Simulation summary

low-density amorphous InGaZnO4 (5.53 g/cm³), In atom (bonded to 6 O; 3.75 Å from the defect) at an O vacancy holding one H (charge -1; as H on metal; the missing O was bonded to 2 In and 1 Zn; nearest metals Zn at 1.7 Å, In at 1.7 Å, In at 2.3 Å, Zn at 3.2 Å and In at 3.3 Å) / LAK on r²SCAN geometries (remark: such values missed their lab check, which had only other elements; a learned potential made the glass; metals trap two of the electrons, and in HSE06 such forms are almost never as stable as charge +1) / quadrupole coupling C_Q of ¹¹⁵In: 221 MHz